## Tl4SnS3 (space group I4/mcm)
r²SCAN+rVV10 results
formation energy per atom: -0.4 eV per atom

## scandium uranium oxide ScUO$_4$ (space group C2/c)
r²SCAN results
atomic volume: 12 A^3/atom

## Ni(ClO$_2$)Cl$_2$ (space group Pc)
r²SCAN+U results
site magnetic moment (max.): 1.68 Bohr magnetons
μ$_{0M}$: 0.00 T
energy by which FM order is favored over the best competing order: -26 meV per magnetic atom

## lithium magnesium platinum arsenide LiMgPtAs (space group F$\bar{4}$3m)
r²SCAN results
formation energy per atom: -0.6 eV per atom

## delafossite LuAgO$_2$
r²SCAN results
formation energy per atom: -2.5 eV per atom

## cobalt nickel phosphide CoNi$_2$P (space group I$\bar{4}$)
GGA-PBE results
theoretical density: 7.96 g/cm3
decomposition energy ΔE$_d$ (compound minus competing phases): 22 meV atom⁻¹
cohesive energy: 4.93 eV per atom
D(E$_F$): 0.86 per eV per atom

## rubidium thallium oxide Rb$_5$TlO$_4$ (space group Pmmn)
r²SCAN results
weight fraction released as O$_2$ in the first step: 2.3 %

## LiClO4 (space group I-42m)
HSEsol results
calculated band-gap energy: 8.3 eV